DFT results

| Crystal | System | Theory | Remark | Result |
|---|---|---|---|---|
| amorphous HfO2 with 6.7 F per nm² | Si atom (bonded to 4 Cl) of intact adsorbed SiCl4, coverage 0.84 per nm² | r²SCAN ΔSCF on r²SCAN+rVV10 geometries | not checked against measurements; one small patch, and a learned potential made the glass; the surface is metastable, as it has a lower form; at best metastable, as a reacted form is lower | core-level Si 2p3/2 binding-energy shift (relative to Si bonded to 4 Cl in gaseous SiCl4) -0.14 eV; initial-state part of the Si 2p3/2 shift (relative to Si bonded to 4 Cl in gaseous SiCl4) 0.89 eV; final-state (screening) part of the Si 2p3/2 shift (relative to Si bonded to 4 Cl in gaseous SiCl4) -1.03 eV |
| bare, distorted (100) surface of cubic TaN | Si atom (bonded to 3 Cl, and to Ta of the surface) of intact adsorbed Si2Cl6, surface coverage 0.65 nm⁻² | r²SCAN ΔSCF on r²SCAN+rVV10 geometries | not checked against measurements; the thin slab distorts; the surface is metastable, as it has a lower form; partly dissociated, with a bond stretched by over 18%; the slab is probably too thin, so it may be 0.4 eV off | core-level Si 2p3/2 binding-energy shift (relative to Si bonded to 3 Cl and Si in gaseous Si2Cl6, after adding the adsorbate-free surface's work function) -3.88 eV; initial-state part of the Si 2p3/2 shift (relative to Si bonded to 3 Cl and Si in gaseous Si2Cl6, after adding the adsorbate-free surface's work function) -1.07 eV; final-state (screening) part of the Si 2p3/2 shift (relative to Si bonded to 3 Cl and Si in gaseous Si2Cl6, after adding the adsorbate-free surface's work function) -2.81 eV |